DFT results

Task: estimate the r²SCAN+D3(BJ)-ATM result for Sb substituting for S (next to 2 Be) in BeHgZnS3 (Imm2) (1 in 15).
Answer: net spin moment of the cell 1 μB and largest spin moment on one atom 0.165 μB

Task: estimate the PET-OMat-S (machine-learned potential) result for Al2As5BGa2 (No. 160) (remark: without LO-TO splitting).
Answer: highest zone-center phonon frequency 617 cm-1

Task: estimate the MACE-MPA-0 (machine-learned potential) result for FeMnO8Ti3 (No. 8) (remark: not the ground state).
Answer: volume 11.6 Å³/atom

Task: estimate the hybrid DFT (HSE06) result for Ba on the K site (BaK) in B6ClK3O10 (No. 160) (1 out of 9).
Answer: calculated widest gap near the Fermi level 4.814 eV, calculated gap between filled and empty levels 1.997 eV, net spin moment of the cell 1 μB and largest spin moment on one atom 0.113 μB

Q: What does r²SCAN+D4 give for a neutral Zn vacancy defect (VZn) (site 2 of 2) in Hg2Se3TeZn2 (No. 160) (32-atom simulation cell) (remark: doubtful)?
A: The net spin moment of the cell is 0.222 μB and the largest spin moment on one atom is 0.063 μB.

Task: estimate the r²SCAN+D3(BJ) result for Sc on the Ge site (ScGe) in beta-Ge3N4 (No. 176) (1 out of 12).
Answer: substitution energy -0.98 eV

Q: What does BEEF-vdW give for I on the S site (IS) (site 1 of 3) in orthorhombic Cu2S4SiZn (12.5% I substitution)?
A: The net spin moment of the cell is 0.969 μB and the largest spin moment on one atom is 0.225 μB.

Q: What does DFT (PBEsol) give for Cl6InMgV (No. 149) (remark: doubtful: the result may have an error that comes from the set-up or the analysis)?
A: The largest spin moment on one atom is 1.814 μB.

Q: What does DFT (r2SCAN) give for a (010) slab of Cr4N (No. 43) (6.9 Å thin film)?
A: The density of states within about 0.2 eV of the Fermi level is 0.908 states/eV per atom.

Q: What does DFT (PBEsol) give for the (100) surface of GeO2 (Pnma) (9.7 Å film)?
A: The electron affinity is 4.61 eV.

Q: What does hybrid DFT (HSE06) give for a (001) slab of Cl2N2O4PdRb2 (No. 64) (11.6 Å thin film)?
A: The mean distance to the nearest neighbour is 1.822 Å, the distance between the film's outermost nuclei is 11.24 Å and the shortest distance between two atoms is 1.222 Å.

Q: What does DFT (PBEsol) give for the (11-20) surface of YMnC2 (P63/mmc) (8.4 Å film) (remark: doubtful)?
A: The mean distance to the nearest neighbour is 1.843 Å, the distance between the film's outermost nuclei is 6.741 Å and the shortest distance between two atoms is 1.390 Å.